First-principles data

amorphous InGaZnO4 with a low mass density of 5.53 g cm⁻³, O atom (bonded to 2 In, 1 Ga and 1 Zn; 3.04 Å from the defect) at an O vacancy (charge +2; the missing O was bonded to 2 In, 1 Ga and 1 Zn; nearest metals Ga at 2.0 Å, Zn at 2.0 Å, In at 2.2 Å, In at 2.7 Å and In at 2.8 Å) | LAK on r2SCAN geometries (remark: such values missed their lab check; a learned potential made the glass) | quadrupole coupling C_Q of ¹⁷O -2.53 MHz